DFT results

Within HSE06 + one-dimensional multiphonon theory, O-site P in α-aluminum(III) oxide [R-3c, no. 167] (N↑ − N↓ equivalent to 0 μB at q = +3 and 1 μB at q = +2, higher-lying local minimum at q = +3) (remark: it has rearranged away from the named sites; one charge is never the lowest (negative U); other routes probably dominate; depends on where the coupling is taken; such values missed their lab check badly, and real capture can be far faster) is found to have a direct multiphonon electron capture cross-section at 300 K, charge state +3 of 4.5e-21 cm², a direct multiphonon electron capture cross-section at 150 K, charge state +3 of 3.9e-21 cm², a direct multiphonon electron capture cross-section at 450 K, charge state +3 of 1.1e-20 cm², a Cn (300 K, direct multiphonon capture, defect charge q = +3 before capture) of 8.4e-14 cm³/s and a local Arrhenius activation energy of the electron-capture cross-section σn at about 300 K, trap charge +3 before capture of 0.04 eV.
Within HISS + one-dimensional multiphonon theory with HSE06 coupling, the complex formed by a Ga-site vacancy and Ga-site B in hexagonal gallium mononitride (N↑ − N↓ equivalent to 3 μB at q = 0 and 2 μB at q = -1, higher-lying local minimum at q = -1) (remark: the spin is unsure; from an extrapolated curve; other routes probably dominate; such values missed their lab check badly, and real capture can be far faster) is found to have a hole capture cross-section σp at 300 K via direct multiphonon emission, defect charge q = -1 before capture of 5.9e-19 cm².
Within HISS + one-dimensional multiphonon theory with HSE06 coupling, interstitial Ir in monoclinic HfO2 [P21/c] (net spin 0 μB at charge +3 and 1 μB at charge +2) (remark: a lower electronic state was found; an unsure charge correction; from an extrapolated curve; other routes probably dominate; such values missed their lab check badly, and real capture can be far faster) is found to have a direct multiphonon electron capture cross-section at 300 K, charge state +3 of 1.7e-20 cm².
The complex formed by a H interstitial and an O-site vacancy in monoclinic gallium sesquioxide (O site type: 4 × Ga at mean 2.01 Å, spin polarization 0 μB at q = +3 and 1 μB at q = +2, metastable minimum used for q = +2) was studied in HSE06 + one-dimensional multiphonon theory (remark: one charge is never the lowest (negative U); the pair isn't bound at some charges; from an extrapolated curve; near or past the s-wave limit, so it only shows fast capture; such values missed their lab check badly, and real capture can be far faster), where its direct multiphonon electron capture cross-section at 300 K, charge state +3 equals 8.8e-12 cm², its direct multiphonon electron capture cross-section at 150 K, charge state +3 equals 1.6e-11 cm², its direct multiphonon electron capture cross-section at 450 K, charge state +3 equals 6.2e-12 cm², its Cn (300 K, direct multiphonon capture, defect charge q = +3 before capture) equals 0.00020 cm³/s and its local Arrhenius activation energy of the electron-capture cross-section σn at about 300 K, trap charge +3 before capture equals -0.02 eV.
An O-site vacancy in α-quartz silicon(IV) oxide (N↑ − N↓ equivalent to 1 μB at q = +1 and 0 μB at q = 0, higher-lying local minimum at q = 0) was studied in DD-r²SCAN + one-dimensional multiphonon theory with HSE06 coupling (remark: one charge is never the lowest (negative U); other routes probably dominate; such values missed their lab check badly, and real capture can be far faster), where its direct multiphonon electron capture cross-section at 300 K, charge state +1 equals 1.6e-18 cm².
Within DD-r²SCAN + one-dimensional multiphonon theory with HSE06 coupling, the complex formed by a C-site vacancy and Si-site B in 4H-carborundum (hk configuration, C(h) and Si(k) sites, total magnetic moment 1 μ_B for q = 0 and 0 μ_B for q = -1) (remark: such values missed their lab check badly, and real capture can be far faster) is found to have a direct multiphonon electron capture cross-section at 300 K, charge state 0 of 2.4e-14 cm².
Within r²SCAN + one-dimensional multiphonon theory with HSE06 coupling, As on N's site in beta-Si3N4 [P63/m] (on the N site with 3 Si neighbours at a mean 1.74 Å, net spin 1 μB at charge -1 and 0 μB at charge -2, in a metastable form at charge -2) (remark: one charge is never the lowest (negative U); such values missed their lab check badly, and real capture can be far faster) is found to have a direct multiphonon electron capture cross-section at 300 K, charge state -1 of 3e-20 cm².
A Mn interstitial in diamond cubic elemental silicon [Fd-3m, no. 227] (M_tot = 4 μ_B at q = +1, M_tot = 3 μ_B at q = 0) was studied in r²SCAN + one-dimensional multiphonon theory with HSE06 coupling (remark: from an extrapolated curve; near or past the s-wave limit, so it only shows fast capture; such values missed their lab check badly, and real capture can be far faster), where its direct multiphonon electron capture cross-section at 300 K, charge state +1 equals 3.9e-15 cm².
Li on Zn's site next to interstitial H in InGaZnO4 [P2/m] (with its cations ordered, net spin 1 μB at charge +1 and 0 μB at charge 0) was studied in HSE06 + one-dimensional multiphonon theory (remark: other routes probably dominate; such values missed their lab check badly, and real capture can be far faster), where its direct multiphonon electron capture cross-section at 300 K, charge state +1 equals 2e-23 cm², its direct multiphonon electron capture cross-section at 450 K, charge state +1 equals 3.3e-22 cm², its Cn (300 K, direct multiphonon capture, defect charge q = +1 before capture) equals 4.6e-16 cm³/s and its local Arrhenius activation energy of the electron-capture cross-section σn at about 300 K, trap charge +1 before capture equals 0.17 eV.
Zr-site Re in baddeleyite (zirconium(IV) oxide) (M_tot = 1 μ_B at q = -2, M_tot = 0 μ_B at q = -3) was studied in r²SCAN + one-dimensional multiphonon theory with HSE06 coupling (remark: one charge is never the lowest (negative U); the spin is unsure; a lower electronic state was found; one vibration describes it poorly; such values missed their lab check badly, and real capture can be far faster), where its direct multiphonon electron capture cross-section at 300 K, charge state -2 equals 8.2e-22 cm².